Crystal	Space group	System	Theory	Remark	Result
rearranged amorphous InGaZnO<sub>4</sub> with OH, then modified by adding 1.7 HCl per nm²	-	recoil ejection of GaCl from the surface, kick along the outward normal to the group GaCl as a whole, which has 3 Ga-O bonds to the surface and whose Ga lies 1.71 Å below the highest atom, 1.16 nm² cell at 0 K	PBEsol on r²SCAN geometries	not checked against measurements; a learned potential made the glass	frozen-atom removal energy (to take neutral GaCl far away with every atom frozen) 8.28 eV
amorphous indium-zinc oxide (2:1 In:Zn)	-	O atom (bonded to 3 In and 1 Zn at 1.89 to 2.53 Å), defect-free, quenched sample 7	HSE06 on r²SCAN geometries	such values missed their lab check; a learned potential made the glass	quadrupole coupling C_Q of ¹⁷O -2.20 MHz
NH(ad) → H(ad) + N(ad) on the Al-terminated D0₂₃ ZrAl<sub>3</sub>(110) slab	-	-	rev-vdW-DF2	this method missed its lab check	activation barrier from the adsorbed reactant 1.40 eV
α-cristobalite SiO<sub>2</sub>(101) with a single-silanol density of 4.9 nm⁻²	-	band of the O-H stretch of weakly hydrogen-bonded OH bonded to Si (the higher in wavenumber of 2 such; 2 modes per cell) at the reacting site before the step O-H* + SiMe3(OEt) → O-SiMe2(OEt)* + CH4, 1.6 nm² cell	rev-vdW-DF2	such values missed their lab check in r2SCAN+rVV10	harmonic wavenumber (intensity-weighted mean) 3623 cm-1
ZrN (zirconium nitride)	Fm-3m	Re on the Zr site (ReZr)	DFT (r2SCAN)	not checked against measurements	solution energy (against bulk Re and bulk Zr) 4.99 eV
a-InGaZnO (In:Ga:Zn = 4:1:1)	-	O atom (bonded to 4 In; to 3 In without the defect; 3.15 Å from the defect) at an O vacancy (charge +2; the missing O was bonded to 3 In; nearest metals In at 2.3 Å, In at 2.4 Å, In at 2.8 Å, In at 3.6 Å and In at 3.6 Å)	DFT (r2SCAN)	not checked against measurements; a learned potential made the glass; includes a lasting rearrangement of the glass; without the cell's charged background, about 0.2 eV higher per unit of positive charge; with the core hole its sign may differ	initial-state O 1s binding-energy shift (relative to its element's mean in the defect-free film) -0.17 eV; initial-state O 1s binding-energy shift (relative to the same atom without the defect) 0.40 eV
single Zr atom adsorbed at an A-type, square-microfaceted step of Rh(111)	-	-	transition-state theory on r²SCAN+rVV10 with PBEsol's prefactor	this method missed its lab check on barriers; the slab's magnetism may be an artefact	rate per path of hopping on the terrace (25 °C) 4.1e+07 s⁻¹; rate per path of hopping on the terrace (100 °C) 3.7e+08 s⁻¹; rate per path of hopping on the terrace (250 °C) 4.5e+09 s⁻¹; rate per path of hopping on the terrace (400 °C) 1.8e+10 s⁻¹
TiAl<sub>3</sub> (titanium trialuminide)	I4/mmm	Sc on the Al site (ScAl), the lowest of the inequivalent sites	DFT (r2SCAN)	-	Bader charge of Sc 1.20 e; magnetic moment of Sc 0 μB; relaxation volume 8.3 Å³; shortest Sc-Ti distance 2.82 Å; shortest Sc-Al distance 2.90 Å
Al adatom on Pd(100)	-	-	RPBE	the same calculation in r2SCAN+rVV10 missed its lab check on metal adatoms; the slab's magnetism may be an artefact	adsorption energy from the free atom (negative if bound) -4.934 eV
amorphous indium-zinc oxide (1:1 In:Zn)	-	Zn atom (with a share of the trapped electrons; neighbours O at 1.98, 2.01 and 2.03 Å; nearest metal In at 2.61 Å; 2.52 Å from the defect) at interstitial H (charge -1; as a hydroxyl; nearest metals Zn at 2.3 Å, In at 2.5 Å, Zn at 2.5 Å, Zn at 2.7 Å and In at 3.0 Å)	LAK ΔSCF on r²SCAN geometries	not checked against measurements; a learned potential made the glass; it may ionize in a larger cell; metals trap two of the electrons, and in HSE06 such forms are almost never as stable as charge +1; includes a lasting rearrangement of the glass; without the cell's charged background, about 0.2 eV higher per unit of positive charge	core-level Zn 2p binding-energy shift (relative to its element's mean in the defect-free film) -0.30 eV
anatase TiO<sub>2</sub> co-doped with 1 Dy and 1 Ta on Ti sites per 16 formula units	-	lowest arrangement found, stress-free, space group P1, the ideal anatase cell's axes a ≤ b	r²SCAN+rVV10	not checked against measurements; the cell is polar, so this may be a frozen ferroelectric's response; includes local shifts around the defects	ionic polarization from formal charges 2.3 μC/cm²
amorphous form of GaF<sub>3</sub>	-	reaction Ga(NH3)2* + 3 F* → Ga vacancy + GaF3(NH3)2(g) at a top Ga atom (originally bonded to 5 F), 1.39 nm² cell	rev-vdW-DF2//r²SCAN+rVV10	not checked against measurements; one site of one small amorphous model	desorption energy of the etch product 3.20 eV
reaction Ir(C2H4)2(acac)* → Ir(C2H4)(acac)* + C2H4* on Ir(211) precovered with 4.4 Al per nm²	-	1.82 nm² cell, acac: acetylacetonate	harmonic transition-state theory on RPBE//rev-vdW-DF2	DFT didn't follow the whole path; may be too fast, as any rise to the separated fragments isn't counted	log10 of the reaction probability per collision from the gas (300 °C) -4.3
amorphous gallium-zinc oxide (2:1 Ga:Zn)	-	Zn atom (bonded to 5 O at 1.93 to 2.46 Å), defect-free, quenched sample 7	HSE06 on r²SCAN geometries	such values missed their lab check; a learned potential made the glass	quadrupole coupling C_Q of ⁶⁷Zn -15.1 MHz
Li/Hf co-doped zinc-blende GaN (8.33% Li and 16.7% Hf, as fractions of cation sites)	-	stress-free, one quasi-random Ga36Hf8Li4N48 cell	HSE06 on r²SCAN+rVV10 geometries	this method missed its lab check	theoretical band gap (counting any defect levels) 1.71 eV
V<sub>2</sub>AlC (vanadium aluminum carbide)	P6<sub>3</sub>/mmc	vacancy-mediated Zr diffusion, on Al's site, paired with a vacancy of Al	RPBE on r²SCAN geometries	the same calculation in r2SCAN missed its lab check; an upper bound	activation energy of diffusion at a fixed vacancy concentration 0.79 eV
a-SiO<sub>2</sub>/a-InGaZnO<sub>4</sub> stack (model 2)	-	O atom (bonded to 1 H at 0.98 Å and 1 Si at 1.66 Å with an angle of 115°; bonded to the added H; 0.4 Å into the amorphous InGaZnO4 from the interface) at an O vacancy with added 2 H (charge +4; 0.2 Å into the amorphous SiO2 from the interface) in a stack	HSE06 ΔSCF	atoms' shifts narrowly missed their lab check; one small model of the interface; atoms move off their sites; the passivant doesn't stay bonded at the defect	core-level O 1s binding-energy shift (relative to the mean line inside the amorphous InGaZnO4 without the defect) 4.14 eV
clean m-HfO<sub>2</sub>(-111)	-	surface O atom (bonded to 2 Hf, and to S of the adsorbate; 0.2 Å above the adsorbate-free surface's top heavy atom) beside reacted SOCl2 (split into ClOS (on Hf and O) and Cl (on Hf)), coverage 0.76 per nm²	r²SCAN+rVV10	other products may be lower	shortest bond length O-Hf 2.24 Å; longest bond length O-Hf 2.43 Å; bond length O-S (to the adsorbate) 1.53 Å
Ru<sub>2</sub>Al<sub>3</sub>	I4/mmm	V_Ru–He complex, He next to 9 Al and 5 Ru	DFT (r2SCAN)	-	Bader charge of He -0.13 e; Bader volume of He 5.6 Å³
reconstructed bare β-Si<sub>3</sub>N<sub>4</sub>(0001)	-	one impact of a neutral 25 eV Ar atom, incident along the normal, aimed at a point 0.1 Å from the highest Si atom, on a line that passes 0.10 Å from Si 0.6 Å below the top and 1.66 Å from N at the top, slab at 0 K, at the moment of the greatest force on the projectile	r²SCAN+rVV10 on r²SCAN geometries	not checked against measurements; one trajectory, not a mean	potential energy (relative to the slab at rest and the projectile far away) 14.31 eV
reaction Al(acac)(CH3)* → Al(acac)* + CH3* on Al-terminated Ni2Al3(10-11)	-	acac: acetylacetonate	r²SCAN+rVV10//rev-vdW-DF2	the same calculation in rev-vdW-DF2 missed its lab check; only an estimate, as no saddle converged	activation barrier from the adsorbed reactant 1.11 eV
homogeneous gas-phase protolytic reaction between GeH<sub>4</sub> and HN(CH<sub>3</sub>)<sub>2</sub> producing GeH<sub>3</sub>N(CH<sub>3</sub>)<sub>2</sub> and H<sub>2</sub>	-	-	transition-state theory with Eckart tunneling on CCSD(T)//ωB97X-D3(BJ)	the same calculation in ωB97M-V missed its lab check on rates; its basis overbinds saddles with such heavy atoms, so the barrier is probably too low	log10 of the rate constant in cm³ molecule⁻¹ s⁻¹ (100 °C, high-pressure limit) -38.4; log10 of the rate constant in cm³ molecule⁻¹ s⁻¹ (200 °C, high-pressure limit) -33.2; log10 of the rate constant in cm³ molecule⁻¹ s⁻¹ (300 °C, high-pressure limit) -29.7; log10 of the rate constant in cm³ molecule⁻¹ s⁻¹ (400 °C, high-pressure limit) -27.1
alpha-aluminum oxide	-	C–Ca complex (CAl–CaAl), charge 0, atom: Ca with 6 O at 2.06 to 2.32 Å and 1 C at 2.99 Å, part of the defect	DFT (r2SCAN)	-	Bader charge of Ca (ground state) 1.51 e
NiSi (nickel monosilicide)	Pnma	Ge on the Si site (GeSi), MnP type structure, 96-site supercell	DFT (r2SCAN)	-	highest principal value of the elastic dipole tensor 3.3 eV
monoclinic (P21/c) HfO2 with La on 6.25% of the cation sites and V on 6.25% of the cation sites	-	stress-free, one quasi-random Hf28La2V2O64 cell	DFT (r2SCAN)	not checked against measurements	theoretical band gap (counting any defect levels) 2.24 eV
Ti<sub>5</sub>Si<sub>3</sub> (pentatitanium trisilicide)	P6<sub>3</sub>/mcm	C interstitial migration, in the fastest direction, along [001]	r²SCAN + harmonic transition-state theory	not checked against measurements; a lower path may have been missed	log10 of the diffusivity in m²/s (100 °C) -53.4; log10 of the diffusivity in m²/s (400 °C) -32.3; log10 of the diffusivity in m²/s (800 °C) -22.6; activation energy of diffusion (Arrhenius slope at 400 °C) 3.50 eV; log10 of the diffusion prefactor D0 in m²/s (400 °C) -6.1
a free-standing (101) film of 8 cation layers cut from polar orthorhombic (Pca21) Hf0.5Zr0.5O2	-	polar axis c, Hf and Zr in alternate planes, with 1 HF taken up on each face per 37 Å² cell	r²SCAN+rVV10	not checked against measurements; it may have no barrier to the lower form; only metastable	change from the bulk in the spacing between cation layers 1 and 2 (counted from the polarization's positive face) -16.9 %; change from the bulk in the spacing between cation layers 2 and 3 (counted from the polarization's positive face) 6.8 %; change from the bulk in the spacing between cation layers 3 and 4 (counted from the polarization's positive face) -1.7 %; change from the bulk in the spacing between cation layers 4 and 5 (counted from the polarization's positive face) 2.3 %; change from the bulk in the spacing between cation layers 5 and 6 (counted from the polarization's positive face) 0.8 %; change from the bulk in the spacing between cation layers 6 and 7 (counted from the polarization's positive face) 4.7 %
dangling bond on a silicon atom with two Si and one O nearest neighbors, in the vicinity of the interface of the Si(001)/SiO<sub>2</sub>/Al<sub>2</sub>O<sub>3</sub> stack	-	0.5 Å into the Si from interface 1, the upper (001) face of Si against SiO2, total charge 0, reaction: Si• + H2 → Si-H + H	HSE06 + transition-state theory with a kT/h prefactor	one path at one site in one model; the released atom ends up bonded, not free; this method missed its lab check	log10 of the zero-point-corrected forward rate per second (at 125 °C) 4.0; log10 of the zero-point-corrected forward rate per second (at 400 °C) 7.8; log10 of the zero-point-corrected reverse rate per second (at 125 °C) 4.9; log10 of the zero-point-corrected reverse rate per second (at 400 °C) 8.4
4-atom Cu cluster on TiN(111) capped by 1 ML NH occupying the N sites of the following layer	-	lowest flat-lying form	r²SCAN+rVV10	an idealized termination	shortest Cu-Cu distance within the cluster 2.48 Å; shortest distance to a surface N atom 1.90 Å; net Bader charge on the cluster 2.00 e; net Hirshfeld spin moment on the cluster 0.0 μB; adhesion energy against the free cluster frozen in this shape (positive if bound) 3.46 eV
wurtzite gallium nitride	-	Sn–vacancy complex (SnGa–VGa), charge 0, spin 1, about Cs symmetry, nucleus: Ga with 4 N at 1.88 to 1.97 Å, 3.86 Å from the atom with the most spin	hybrid DFT (HSE06)	the isotropic part lacks core polarization	isotropic ⁶⁹Ga hyperfine coupling a -5.30 MHz; axial ⁶⁹Ga hyperfine coupling b (A∥ = a + 2b) 0.18 MHz
clean (110) surface of GaAs	-	neutral Mg atom on Ga's site, 1.35 nm² cell	rev-vdW-DF2//r²SCAN+rVV10	r2SCAN+rVV10 missed its lab check	segregation energy from the sixth atomic layer to the top atomic layer (negative if favourable) -0.09 eV; segregation energy from the sixth atomic layer to the second atomic layer (negative if favourable) -0.15 eV; segregation energy from the sixth atomic layer to the third atomic layer (negative if favourable) 0.01 eV; segregation energy from the sixth atomic layer to the fourth atomic layer (negative if favourable) -0.01 eV
(Be, Ti) co-doped layered hexagonal AlN with 16.7% Be and 16.7% Ti on the cation sites, layers held flat	-	stress-free, one quasi-random Al32Be8Ti8N48 cell	r²SCAN+rVV10	not checked against measurements	energy relative to the wurtzite phase 136.7 meV per formula unit